Simulation summary

1. InAsS (C2/m): PBEsol+D3(BJ) hole effective mass (harmonic mean over directions) 0.906 mₑ
2. CaSbO3 (R-3), +3% shear strain between [11-20] and [0001]: DFT-PBEsol theoretical band-gap energy 1.5 eV